HSE12s gives body-centered cubic Au a calculated VBM–CBM gap of 0.0 eV. When Au (phase not stated) is measured, the band gap is 0 eV (a metal, no gap).
hybrid DFT (HSE06) predicts that Zn2Mg2STe3 (Pm) has a calculated VBM–CBM gap of 1.6 eV.
hybrid DFT (HSE06) predicts that YRuAl (P-6m2) (on the lattice of YRuGa) has a calculated VBM–CBM gap of 0.0 eV.
DFT (PBEsol) predicts that Al2Au2Se3Te (C2) (at 6 GPa) has a calculated VBM–CBM gap of 1.0 eV.